DFT results

Within r2SCAN, Cr solute in rhodium aluminide [No. 221] (Δμ<sub>i</sub> ≤ 0 and vacancy E<sub>f</sub> ≥ 0 as the only bounds on the rich limits, no limits from other compounds) (remark: this method missed its lab check; this route is in doubt) is found to have an activation energy for Rh-vacancy-mediated diffusion at equilibrium under Rh-rich conditions, referenced to the most stable site of 7.57 eV and an activation energy for Rh-vacancy-mediated diffusion at equilibrium under Al-rich conditions, referenced to the most stable site of 3.55 eV.